When Mo(NtBu)2(NMe2)2 adsorbed on amorphous SiO2 with 4.1 OH per nm² (coverage 0.34 per nm², intact) is calculated with r2SCAN+rVV10 (remark: this method missed its lab check; one small patch, and a learned potential made the glass; the surface is metastable, as it has a lower form; at best metastable, as a reacted form is lower in r2SCAN+rVV10), the adsorption energy, defined as E(adsorbate/surface) − E(surface) − E(free adsorbate) is -1.36 eV.
We ran ωB97X-D3(BJ) on gaseous Rh(OMe) (name: methoxorhodium) and found that its vibrational zero-point energy is 1.100 eV, its lowest vibrational frequency in the harmonic approximation is 39 cm-1 and its maximum harmonic vibrational wavenumber is 3061 cm-1.
We ran r2SCAN on face-centred cubic rhodium with a clean, flat (110) surface (primitive surface cell) and found that its first interlayer spacing relaxation (negative if contracted) is -9.9 %.
When a Ga atom (bonded to 4 O; 3.50 Å from the defect) at an O vacancy holding two H (charge +2; as one H on metal and a hydroxyl; the missing O was bonded to 2 In and 1 Ga; nearest metals Ga at 1.9 Å, In at 2.3 Å, In at 2.3 Å, Ga at 3.6 Å and In at 3.7 Å) in amorphous In-Ga-O with In:Ga = 1:1 is calculated with r2SCAN (remark: not checked against measurements; a learned potential made the glass; without the cell's charged background, about 0.2 eV higher per unit of positive charge; with the core hole its sign may differ), the initial-state Ga 1s core-level shift (CLS) from the mean Ga binding energy in the defect-free film is 0.07 eV and the initial-state Ga 1s core-level binding energy shift relative to the same atom in the defect-free structure is 0.00 eV.
When a Ga atom (with a share of the trapped electrons; neighbours O at 1.84, 1.84 and 1.86 Å; nearest metal In at 2.57 Å; 3.54 Å from the defect) at interstitial H (charge -1; as a hydroxyl; nearest metals Zn at 2.6 Å, Zn at 2.7 Å, Zn at 2.8 Å, In at 2.9 Å and In at 3.3 Å) in amorphous InGaZnO4 (cooled at 270 K/ps) is calculated with LAK on r2SCAN geometries (remark: such values missed their lab check; a learned potential made the glass; metals trap two of the electrons, and in HSE06 such forms are almost never as stable as charge +1; includes a lasting rearrangement of the glass), the C_Q (e²qQ/h) of ⁷¹Ga is 10.2 MHz and the η (EFG) is 0.32.
We ran r2SCAN on Cd2SrGe2 [I4/mmm] (r2SCAN structure) and found that its Sharvin conductance per unit area through the (001) plane is 0.432 ×10¹⁵ S/m², its Sharvin conductance per unit area through the (100) plane is 0.303 ×10¹⁵ S/m², its Sharvin conductance per unit area through the (110) plane is 0.314 ×10¹⁵ S/m², its Sharvin conductance per unit area through the (101) plane is 0.327 ×10¹⁵ S/m² and its Sharvin conductance per unit area through the (111) plane is 0.325 ×10¹⁵ S/m².
When gaseous RuH(PF3) (name: hydrido(trifluorophosphine)ruthenium) is calculated with B2GP-PLYP-D3(BJ)//ωB97X-D3(BJ) (remark: not checked against measurements), the vertical ionization energy is 8.25 eV, the IE_ad is 7.92 eV, the VEA is 0.75 eV, the EA_ad is 1.33 eV and the vertical detachment energy of the anion is 2.47 eV.
When N on O's site in amorphous In-Ga-Zn oxide (In:Ga:Zn = 3:2:1) (at an O site originally bonded to Ga at 1.97 Å, In at 2.12 Å, In at 2.19 Å, In at 2.22 Å, Fermi level at the conduction band minimum, against ½N2 and ½O2) is calculated with HISS (remark: a learned potential made the glass; not checked against measurements, and a related check on crystals missed; one site in one model), the formation energy in charge state +1 is 6.39 eV and the formation energy in charge state -1 is 3.90 eV.